Calculated properties

Compound; System; Method; Remark; Result
indium zinc oxide (amorphous, 1 In per 5 Zn); O atom (bonded to 1 In and 3 Zn at 1.98 to 2.44 Å), defect-free, quenched sample 6; HSE06 on r²SCAN geometries; "such values missed their lab check; a learned potential made the glass; the sign means little, as η is near 1"; ¹⁷O quadrupole coupling constant (C_Q) -2.39 MHz
gallium zinc oxide (amorphous, 1 Ga per 5 Zn); "O atom (bonded to 2 Ga and 1 Zn; 2.88 Å from the defect) at an O vacancy (charge +2; the missing O was bonded to 1 Ga and 3 Zn; nearest metals Zn at 2.2 Å, Zn at 2.4 Å, Zn at 2.8 Å, Ga at 2.9 Å and Ga at 3.1 Å)"; LAK on r²SCAN geometries; "such values missed their lab check; a learned potential made the glass; includes a lasting rearrangement of the glass"; ¹⁷O quadrupole coupling constant (C_Q) 6.13 MHz
indium zinc oxide (amorphous, 1 In per 2 Zn); "O atom (neighbours Zn at 1.99 Å (which has 4 O), Zn at 2.09 Å (4 O), In at 2.10 Å (5 O), In at 2.25 Å (6 O); 1.68 Å from the defect) at an O vacancy (charge +2; the missing O was bonded to 2 In and 2 Zn; nearest metals Zn at 1.9 Å, In at 1.9 Å, Zn at 2.0 Å, In at 2.5 Å and Zn at 3.0 Å)"; r²SCAN; "such values missed their lab check; a learned potential made the glass"; "¹⁷O quadrupole coupling constant (C_Q) -2.82 MHz; asymmetry parameter of the nuclear quadrupole interaction 0.17"
indium gallium oxide (amorphous, 3 In per 1 Ga); "O atom (bonded to 4 In; 2.75 Å from the defect) at interstitial H (charge -1; as H on metal; nearest metals In at 1.8 Å, In at 1.9 Å, In at 2.9 Å, In at 3.2 Å and In at 3.3 Å)"; HSE06 on r²SCAN geometries; "such values missed their lab check; a learned potential made the glass; usually not the lowest form at this charge"; ¹⁷O quadrupole coupling constant (C_Q) 2.00 MHz
amorphous In-Ga oxide (In:Ga = 1:5); "O atom (bonded to 1 In and 2 Ga; 2.43 Å from the defect) at an O vacancy with two H 3.9 and 4.1 Å away (charge 0; as two H on metals; the missing O was bonded to 3 Ga; the metals nearest to the vacant site are Ga at 2.1 Å, Ga at 2.1 Å, Ga at 2.8 Å, Ga at 2.9 Å and Ga at 2.9 Å)"; HSE06 on r²SCAN geometries; "such values missed their lab check; a learned potential made the glass; includes a lasting rearrangement of the glass"; ¹⁷O quadrupole coupling constant (C_Q) 6.54 MHz
non-crystalline In–Ga–Zn oxide with [In]:[Ga]:[Zn] = 3:1:1; "O atom (bonded to 3 In and 1 Zn; 2.95 Å from the defect) at an O vacancy (charge +2; the missing O was bonded to 2 In and 1 Ga; nearest metals Ga at 1.7 Å, In at 2.1 Å, In at 2.3 Å, In at 3.2 Å and Ga at 3.3 Å)"; HSE06 on r²SCAN geometries; "such values missed their lab check; a learned potential made the glass"; ¹⁷O quadrupole coupling constant (C_Q) 1.14 MHz
indium zinc oxide (amorphous, 1 In per 3 Zn); "O atom (bonded to 1 In and 3 Zn; 2.98 Å from the defect) at interstitial H (charge -1; as a hydroxyl; nearest metals Zn at 2.4 Å, Zn at 2.4 Å, Zn at 2.7 Å, Zn at 2.8 Å and Zn at 2.9 Å)"; LAK on r²SCAN geometries; "such values missed their lab check; a learned potential made the glass; it may ionize in a larger cell; metals trap two of the electrons, and in HSE06 such forms are almost never as stable as charge +1; includes a lasting rearrangement of the glass"; ¹⁷O quadrupole coupling constant (C_Q) -2.52 MHz
non-crystalline In–Ga–Zn oxide with [In]:[Ga]:[Zn] = 5:1:6; "O atom (bonded to 3 In and 1 Zn; 3.94 Å from the defect) at an O vacancy with one H 2.4 Å away (charge -1; as H on metal; the missing O was bonded to 1 In and 2 Zn; the metals nearest to the vacant site are Zn at 1.5 Å, Zn at 1.6 Å, In at 2.4 Å, Zn at 2.8 Å and Zn at 2.9 Å)"; LAK on r²SCAN geometries; "such values missed their lab check; a learned potential made the glass; it may ionize in a larger cell; metals trap two of the electrons, and in HSE06 such forms are almost never as stable as charge +1"; ¹⁷O quadrupole coupling constant (C_Q) 2.33 MHz